First-principles data

* IrO4Tl4 (C2/m): DFT-r2SCAN mean distance from the Tl site to its first shell of neighbours 2.933 Å